Computed values

| compound | symmetry | system | method | remark | result |
|---|---|---|---|---|---|
| amorphous oxide of In and Zn in the atomic ratio 1:2 | - | Zn atom (with a share of the trapped electrons; neighbours O at 1.90, 1.94 and 1.99 Å; nearest metal In at 2.54 Å; 2.31 Å from the defect) at interstitial H (charge -1; as a hydroxyl; nearest metals Zn at 2.3 Å, Zn at 2.5 Å, In at 2.6 Å, In at 2.6 Å and In at 2.8 Å) | r2SCAN | not checked against measurements; a learned potential made the glass; it may ionize in a larger cell; metals trap two of the electrons, and in HSE06 such forms are almost never as stable as charge +1; includes a lasting rearrangement of the glass; without the cell's charged background, about 0.2 eV higher per unit of positive charge; with the core hole its sign may differ | initial-state zinc 1s core-electron binding energy minus its mean value in the film without defects 0.34 eV; defect-induced initial-state shift in the Zn 1s binding energy of the same atom 0.66 eV |
| amorphous In-Ga-Zn-O (In:Ga:Zn = 3:1:2) | - | Ga atom (bonded to 4 O; 2.34 Å from the defect) at interstitial H (charge -1; as a hydroxyl; nearest metals Ga at 2.3 Å, Zn at 2.5 Å, In at 2.6 Å, In at 2.8 Å and Zn at 2.8 Å) | r2SCAN | such values missed their lab check; a learned potential made the glass; it may ionize in a larger cell; metals trap two of the electrons, and in HSE06 such forms are almost never as stable as charge +1 | C_Q(⁷¹Ga) 35.3 MHz; asymmetry parameter η of the electric field gradient tensor 0.30 |
| the gas-phase protolysis Pt(CH3)(NH2)(cod) + NH3 → Pt(NH2)2(cod) + CH4 | - | cod: 1,5-cyclooctadiene | ωB97M-V//ωB97X-D3(BJ) | this method missed its lab check on activation energies | ΔH‡(298 K) relative to separated reactants on the singlet surface 189.5 kJ/mol |
| reaction Ir(C2H4)2(Cp)* → Ir(C2H4)(Cp)* + C2H4* on Ir(111) precovered with 5.0 O per nm² | - | 1.61 nm² cell | r2SCAN+rVV10//rev-vdW-DF2 | the same calculation in rev-vdW-DF2 missed its lab check on clean surfaces' barriers; any barrier to entering the layer is left out | TS energy vs. gas-phase reactant 0.04 eV |
| Ru(0001), with a quarter layer of O in hcp hollows (2×2) | - | Mo atom (bonded to 4 N, and to O and Ru of the surface) of intact adsorbed Mo(NtBu)2(NMe2)2, coverage 0.57 per nm² | r2SCAN ΔSCF on r2SCAN+rVV10 geometries | not checked against measurements; less sure for a transition metal in a compound | core-level Mo 3d5/2 binding-energy shift (relative to Mo bonded to 4 N in gaseous Mo(NtBu)2(NMe2)2, after adding the adsorbate-free surface's work function) -0.59 eV; initial-state part of the Mo 3d5/2 shift (relative to Mo bonded to 4 N in gaseous Mo(NtBu)2(NMe2)2, after adding the adsorbate-free surface's work function) 2.40 eV; final-state (screening) part of the Mo 3d5/2 shift (relative to Mo bonded to 4 N in gaseous Mo(NtBu)2(NMe2)2, after adding the adsorbate-free surface's work function) -2.99 eV |
| alpha-Al2O3 | R-3c | Cl on O's site next to Mg on Al's site, charge +1, spin 1/2, about C1 symmetry, nucleus: Al with 6 O at 1.86 to 1.96 Å, 1.96 Å from the atom with the most spin | DD-PBE0 on HSE06 geometries | this charge is never the stable one; the isotropic part lacks core polarization | isotropic ²⁷Al HFCC -14.4 MHz; b(²⁷Al) = (A∥ − A_iso)/2 0.92 MHz |
| (2×1)-reconstructed Si(100) surface with each dimer atom capped by one F | - | O atom (in O2Ru; bonded to Ru) of reacted RuO4 (split into O2Ru (on Si) and 2 × O (on Si)), coverage 0.85 per nm² | HSE06 ΔSCF on r2SCAN+rVV10 geometries | not checked against measurements; other products may be lower; less sure, as electrons probably drifted into a level that the hole pulls down | O 1s binding energy minus that of O bonded to Ru in gaseous RuO4 -2.74 eV |
| amorphous In-Ga-Zn-O (In:Ga:Zn = 2:1:1) | - | O atom (bonded to 3 In; 3.65 Å from the defect) at interstitial H (charge -1; as a hydroxyl; nearest metals Zn at 2.6 Å, Ga at 2.7 Å, In at 2.7 Å, In at 2.7 Å and Zn at 3.1 Å) | r2SCAN | such values missed their lab check; a learned potential made the glass; it may ionize in a larger cell; metals trap two of the electrons, and in HSE06 such forms are almost never as stable as charge +1 | ¹⁷O NMR quadrupolar coupling parameter C_Q 4.09 MHz; asymmetry parameter η of the electric field gradient tensor 0.62 |
| gas-phase ion-pair formation e⁻ + TiCl3(hmds) → TiCl3⁻ + hmds⁺ (rearranged) + e⁻ | - | hmds: bis(trimethylsilyl)amido | PBE0-D3(BJ)//ωB97X-D3(BJ) | not checked against measurements | 0 K thermochemical threshold energy 7.26 eV |
| hydroxylated monoclinic HfO2(-111), with 2.3 terminal OH and 2.3 bridging OH per nm² | - | reaction O-H* + TiI4 → O-TiI3* + HI (first ligand exchange), 1.31 nm² cell | r2SCAN+rVV10 | - | theoretical initial band gap Eg of the thin slab with its surface states 4.84 eV; theoretical E_LUMO − E_HOMO of the thin slab after the step (surface states counted, any volatile product removed) 1.52 eV |
| m-zirconium(IV) oxide | - | pair made of substitutional gallium on the zirconium site and substitutional nitrogen on the oxygen site, charge +3, spin 1/2, on the O site with 3 Zr at a mean 2.09 Å, about C1 symmetry, nucleus: Zr with 7 O at 2.07 to 2.31 Å, 3.26 Å from the atom with the most spin | DD-PBE0 on HSE06 geometries | the isotropic part lacks core polarization | ⁹¹Zr anisotropic hyperfine coupling constant b (A∥ = a + 2b) -3.33 MHz |
| uncovered (111) face of rhodium | - | surface Rh atom (bonded to 9 Rh, and to C of the adsorbate; 0.2 Å above the adsorbate-free surface's top heavy atom; one of 2 alike) beside the adsorbed product of the step ZnEt* → Zn* + Et* (earlier: ZnEt2 dissociates at its bond to Et), coverage 1.01 per nm² | r2SCAN on r2SCAN+rVV10 geometries | the product may have lower forms | ground-state Bader charge of Rh 0.07 e; Bader charge on Rh in the core-hole state, including the charge of the hole -0.08 e |